Simulation summary

2H-MoSe$_2$, Ca$_\text{Mo}$; DD-RSH-CAM; r$_{min}$(Ca–Se), charge state q = 0 2.71 Å; calcium displacement from the lattice site in the 0 charge state 0.01 Å; r$_{min}$(Ca–Se), charge state q = -1 2.71 Å; calcium displacement from the lattice site in the -1 charge state 0.01 Å; r$_{min}$(Ca–Se), charge state q = -2 2.70 Å; calcium displacement from the lattice site in the -2 charge state 0.03 Å
clean Cu(111) + 6.1 F/nm², recoil ejection of CuF from the surface, outward normal recoil on the CuF moiety as a whole, bridging ligands shared with neighbours included, surface coordination 9 Cu-Cu/2 F-Cu, Cu 1.44 Å down from the highest atom, 0.66 nm² surface cell, 0 K, 5.356 eV, one trajectory; r2SCAN molecular dynamics (remark: may be off, as the trajectory didn't conserve energy well); rise in potential energy 15.46 fs into the simulation 0.68 eV; rise in potential energy 31.11 fs into the simulation 1.29 eV; rise in potential energy 47.9 fs into the simulation 2.17 eV; rise in potential energy 70.34 fs into the simulation 3.05 eV; rise in potential energy 93.23 fs into the simulation 3.56 eV; rise in potential energy 119.38 fs into the simulation 3.93 eV
F-43m SiGe containing 7.3×10²⁰ cm⁻³ of Cd_Ge defects (3.12% of Ge sites), neutral dopants arranged periodically in an ordered alloy, fixed undoped r2SCAN cell, without spin-orbit interaction; LAK on r2SCAN geometries (remark: not checked against measurements; its carriers are neither clearly free nor bound); magnetic moment per impurity atom 1.17 μ_B; magnetisation projected onto the Cd atom 0.11 μ_B; magnetization on the sites adjacent to Cd 0.22 μ_B
HfO$_2$ (Pca2$_1$), Si$_\text{Hf}$-Si$_\text{Hf}$ complex, charge -2, C1 symmetry, local vibrational mode: the 6th highest of 7; r2SCAN (remark: its lab check passed, but had no case like this; may lie within the host's longitudinal optical band); harmonic vibrational wavenumber 802 1/cm; mode wavenumber in the harmonic approximation when both Si atoms in the defect are ³⁰Si rather than ²⁸Si 798 1/cm
4H-SiC(0001) slab with one OH adsorbed on every first-layer Si atom, band of the Si-O stretch of OH bonded to Si (the higher in wavenumber of 2 such; one mode per cell) at the reacting site before the step O-H* + Hf(NMe2)4 → O-Hf(NMe2)3* + HNMe2, in-plane cell area of 1.0 nm²; r2SCAN+rVV10 (remark: an idealized termination); mean bond distance of the stretching bonds 1.654 Å; Cartesian spring constant between the bonded atoms along the internuclear axis 23.4 eV/Å²
bare hexagonal La$_2$O$_3$(0001) surface, O atom (bonded to C, and to La of the surface; one of 3 alike) of intact adsorbed Mo(CO)6, θ = 0.83 nm⁻²; r2SCAN ΔSCF on r2SCAN+rVV10 geometries (remark: its lab check passed, but had no case like this; the substrate's O line converged slowly; a bond of the surface opens; a little less sure, as it converged slowly); O 1s BE shift from the substrate signal 4.46 eV; final-state component of the O 1s CLS (referenced to the substrate line) 0.87 eV
CoCl$_2$ (10-14) with one CoCl$_2$ unit added, reaction Co(NMe2)* + Cl* + HNMe2(g) → Co(NMe2)2* + HCl(g) at the added Co atom (originally bonded to 4 Cl), surface area of 1.49 nm² per cell; RPBE//r2SCAN+rVV10 (remark: not checked against measurements; its electronic state is in doubt); reaction energy of the ligand uptake step 0.71 eV
the aqueous cleavage of the Ta-O bond of TaO(OH)2-OTaO(OH)2 (a cluster model of Ta2O5) by HF, 6 further explicit waters, etchant at 1 mol/L, a path on which the metal first binds the new group; r2SCAN-D4/SMD//B3LYP-D4 (remark: this method missed its lab check; the metal has fewer neighbors than in many solids, so may react far more easily than its film; the metal may hold too few waters; ωB97M-V's barriers on metals are below measured ones; forms with a further bridge, which can be much lower, were left out); Gibbs free energy barrier at 25 °C (largest rise from the reactants or any preceding minimum) 61.7 kJ mol⁻¹; log10 of the per-bond transition state theory rate in s⁻¹ at 25 °C in 1 M etchant 2.0
hexagonal GaN, Cd$_\text{Ga}$-Li$_\text{i}$ complex, charge +1, spin 1/2, about Cs symmetry, nucleus: Ga with 4 N at 1.92 to 2.00 Å and 1 Li at 2.41 Å, 5.25 Å from the atom with the most spin, mean of 2 alike; DD-PBE0 on HSE06 geometries (remark: the isotropic part lacks core polarization); A$_{iso}$(⁶⁹Ga) -21.2 MHz; axial hyperfine coupling constant b of ⁶⁹Ga (with A∥ = a + 2b) 2.17 MHz
gaseous Ge(OAc)2, name: bis(acetato)germanium; binary-encounter-Bethe (BEB) theory on G0W0 levels//ωB97X-D3(BJ) (remark: not checked against measurements); electron-impact total ionization cross section (TICS) at 10 eV 0.0524 Å²; electron-impact total ionization cross section (TICS) at 12 eV 0.458 Å²; electron-impact total ionization cross section (TICS) at 15 eV 1.86 Å²; electron-impact total ionization cross section (TICS) at 20 eV 5.57 Å²; electron-impact total ionization cross section (TICS) at 30 eV 11.5 Å²; electron-impact total ionization cross section (TICS) at 50 eV 17.0 Å²
(101) face of α-cristobalite (SiO$_2$) bearing 4.9 single silanols (≡Si–OH) per square nanometre, reaction O-GaMe2* + glycol → O-GaMe(OCH2CH2OH)* + CH4 (co-reactant's ligand exchange; following O-H* + GaMe3 → O-GaMe2* + CH4; the grafted Ga is bonded to one O and one OH of the surface), in-plane supercell area of 1.63 nm²; HSE06-D3(BJ)//r2SCAN+rVV10 with a ωB97M-V cluster correction (remark: not checked against measurements); reaction energy from separated reactants to separated products -0.75 eV; energy of reaction with all products still adsorbed, relative to the isolated reactants -1.01 eV; energy of desorption of the volatile reaction product 0.25 eV
amorphous In-Ga-Zn oxide (In:Ga:Zn = 2:3:1), O atom (bonded to 4 In; 3.87 Å from the defect) at interstitial H (charge +1; as a hydroxyl; nearest metals Ga at 2.5 Å, Ga at 2.6 Å, Ga at 2.6 Å, Zn at 2.7 Å and In at 2.8 Å); r2SCAN (remark: such values missed their lab check; a learned potential made the glass); ¹⁷O C_Q -1.68 MHz; electric-field-gradient (EFG) asymmetry η 0.31
SiOₓ (amorphous, x = 1.5, cell formula Si$_{44}$O$_{66}$), reaction Si-Si + H2 → Si-H + H-Si of one molecule with one Si-Si bond, bond length 2.34 Å at one typical site, Si under attack bonded to 2 O and 2 Si, leaving Si to 4 Si, inclined 96°, 97° and 104° to the bond; transition-state theory on r2SCAN+rVV10 (remark: not checked against measurements; the glass is a bond-switching model; other bonds change too; may be several orders of magnitude too high; no tunnelling or back reaction); common logarithm of the rate constant in s⁻¹ at T = 25 °C, given a molecule neighboring the bond -19.2; log₁₀ k$_{eff}$ (effective rate per bond in s⁻¹, equilibrium with 1 bar gas, 25 °C) -32.4
reaction Rh(C2H4)2(Cp)* → Rh(C2H4)2* + (Cp)* on Rh(100); RPBE//rev-vdW-DF2 (remark: an adsorbate's ring lies on the surface, and has nearly left its metal; the barrier may be too low, as DFT didn't follow the whole path); E$_{TS}$ − E$_{IS}$, with the adsorbed reactant as initial state 0.06 eV
the reaction Co(acac)2* → Co(CH3C(O)CHC(CH2)O)(acac)* + H* on Al/Co-terminated CoAl(110), acac: acetylacetonate; harmonic transition-state theory on optB88-vdW//rev-vdW-DF2 (remark: the same calculation in rev-vdW-DF2 missed its lab check on barriers; the program warned about an electronic state); lg(k$_{fwd}$/s⁻¹) at 200 °C 8.4; lg(k$_{fwd}$/s⁻¹) at 300 °C 9.2; lg(k$_{fwd}$/s⁻¹) at 400 °C 9.8
polar α-In$_2$Se$_3$-type monolayer Ga$_2$Te$_3$ carrying a H-MoTe$_2$ monolayer on top, 2×2 on √3×√3 cells, rotated by 30°, the polar layer strained to fit, the polar layer's dipole towards H-MoTe2, which lies on its fourfold side; HSE06 on r2SCAN+rVV10 geometries (remark: not checked against measurements); valence band offset (H-MoTe2's edge minus the polar layer's) -0.564 eV; valence band edge of H-MoTe2 relative to the vacuum below the polar layer -6.094 eV; conduction band offset (H-MoTe2's edge minus the polar layer's) 0.248 eV; conduction band edge of H-MoTe2 relative to the vacuum below the polar layer -4.570 eV
tetragonal TiPbO$_3$ (P4mm), Rh$_\text{Ti}$; r2SCAN (remark: the spin is unsure); unpaired electron count at charge +2 3; unpaired electron count at charge +1 2; unpaired electron count at charge 0 1; unpaired electron count at charge -1 0.0; m$_{loc}$(Rh), q = +2, PAW-sphere projection 1.21 μ_B; m$_{loc}$(Rh), q = +1, PAW-sphere projection 0.97 μ_B
amorphous Al$_2$O$_3$ on (-201) β-Ga$_2$O$_3$, Ga atom (bonded to 1 H at 1.58 Å and 3 O at 1.88 to 1.93 Å; bonded to the added H; 0.2 Å into the β-Ga2O3 from the interface) at interstitial H (charge -1; 1.1 Å into the amorphous Al2O3 from the interface) in a stack; HSE06 ΔSCF (remark: atoms' shifts narrowly missed their lab check; one small model of the interface; the glass has partly ordered); ΔBE of the Ga 2p level relative to the mean β-Ga$_2$O$_3$ line without the defect -1.05 eV
monoclinic ZrO2 (P21/c), Zn on Zr's site, net spin 2 μB at charge +2 and 1 μB at charge +1; HISS (remark: the same atoms are lower as another defect; one charge is never the lowest (negative U)); mass-weighted displacement ΔQ between charge states +2 and +1 4.67 amu^½ Å; largest single-atom relaxation between charge states +2 and +1 0.50 Å
hydroxylated (010) surface of β-Ga$_2$O$_3$, with terminal and bridging OH at 5.8 and 5.8 nm⁻² respectively, etch step *Ga + *OH + HI(g) → *Ga-I + H2O(g) (HI turning OH into H2O), simulation cell of 1.37 nm²; rev-vdW-DF2//r2SCAN+rVV10 (remark: not checked against measurements; a better way to the gas may need less); E$_{des}$ of the gaseous product 1.22 eV
gaseous GeCl3(OMe), name: trichloro(methoxy)germane; binary-encounter-Bethe (BEB) theory on G0W0 levels//ωB97X-D3(BJ) (remark: not checked against measurements); electron-impact total ionization cross section (TICS) at 12 eV 0.0296 Å²; electron-impact total ionization cross section (TICS) at 15 eV 1.77 Å²; electron-impact total ionization cross section (TICS) at 20 eV 5.79 Å²; electron-impact total ionization cross section (TICS) at 30 eV 11.5 Å²; electron-impact total ionization cross section (TICS) at 50 eV 16.2 Å²; electron-impact total ionization cross section (TICS) at 70 eV 17.2 Å²
amorphous In-Zn oxide (In:Zn = 1:3), In atom (bonded to 5 O; 2.96 Å from the defect) at interstitial H (charge +1; as a hydroxyl; nearest metals Zn at 2.4 Å, Zn at 2.4 Å, Zn at 2.5 Å, Zn at 2.5 Å and In at 3.0 Å); LAK on r2SCAN geometries (remark: such values missed their lab check, which had only other elements; a learned potential made the glass; includes a lasting rearrangement of the glass); ¹¹⁵In NQCC (C_Q) -275 MHz
wet-etch step in which HF in water breaks the Si-O bond of the SiO$_2$ cluster model SiF$_3$-OSi(OH)$_3$, 4 additional explicit water molecules, 1 M etchant, associative mechanism; r2SCAN-D4/SMD//B3LYP-D4 (remark: this method missed its lab check; in ωB97M-V/SMD it lies below a neighboring minimum, so is no barrier from that side); ΔG(separated reactants → H-transfer TS3) at 25 °C -12.1 kJ mol⁻¹
addition reaction WOCl$_4$ + HBr → W(OH)BrCl$_4$ in the gas phase; r2SCAN-D4//ωB97X-D3(BJ) (remark: not checked against measurements); enthalpy change of the reaction at 298 K 19.0 kJ mol⁻¹